compound, space group, theory, result
ordered Sn₀.₂₅Ge₀.₇₅S, Pm, r2SCAN+rVV10, mean onsite force constant of the tin atoms 91 N/m; mean onsite force constant of the germanium atoms 98 N/m; mean onsite force constant of the sulfur atoms 102 N/m
Ca₂CrN₃, P-1, r2SCAN, mean onsite force constant of the calcium atoms 112 N/m; mean onsite force constant of the chromium atoms 667 N/m; mean onsite force constant of the nitrogen atoms 238 N/m
YBiOS2, P4/nmm, r2SCAN+rVV10, mean onsite force constant of the yttrium atoms 192 N/m; mean onsite force constant of the bismuth atoms 122 N/m; mean onsite force constant of the oxygen atoms 184 N/m; mean onsite force constant of the sulfur atoms 81 N/m
Ba₅Gd₈Zn₄O₂₁, I4/m, r2SCAN, mean onsite force constant of the barium atoms 93 N/m; mean onsite force constant of the gadolinium atoms 238 N/m; mean onsite force constant of the zinc atoms 164 N/m; mean onsite force constant of the oxygen atoms 133 N/m
Cu₂CdSiTe₂S₂, Fmm2, r2SCAN, mean onsite force constant of the copper atoms 56 N/m; mean onsite force constant of the cadmium atoms 74 N/m; mean onsite force constant of the silicon atoms 218 N/m; mean onsite force constant of the tellurium atoms 143 N/m; mean onsite force constant of the sulfur atoms 133 N/m
2H β-GaSe, -, r2SCAN+rVV10, mean onsite force constant of the gallium atoms 152 N/m; mean onsite force constant of the selenium atoms 134 N/m
MgSi₂B₁₂, Pnma, r2SCAN, mean onsite force constant of the magnesium atoms 121 N/m; mean onsite force constant of the silicon atoms 322 N/m; mean onsite force constant of the boron atoms 330 N/m
ScFe₄P₂, P4₂/mnm, r2SCAN, mean onsite force constant of the scandium atoms 99 N/m; mean onsite force constant of the iron atoms 156 N/m; mean onsite force constant of the phosphorus atoms 196 N/m
K2Nd2IrO7, R-3c, r2SCAN, mean onsite force constant of the potassium atoms 54 N/m; mean onsite force constant of the neodymium atoms 195 N/m; mean onsite force constant of the iridium atoms 734 N/m; mean onsite force constant of the oxygen atoms 177 N/m
CoO₂, C2/m, r2SCAN+U+rVV10, mean onsite force constant of the cobalt atoms 532 N/m; mean onsite force constant of the oxygen atoms 262 N/m
CaGa₂O₄, Pna2₁, r2SCAN, mean onsite force constant of the calcium atoms 120 N/m; mean onsite force constant of the gallium atoms 380 N/m; mean onsite force constant of the oxygen atoms 236 N/m
Li4(BH4)(NH2)3, I213, r2SCAN, mean onsite force constant of the lithium atoms 66 N/m; mean onsite force constant of the boron atoms 510 N/m; mean onsite force constant of the nitrogen atoms 533 N/m; mean onsite force constant of the hydrogen atoms 208 N/m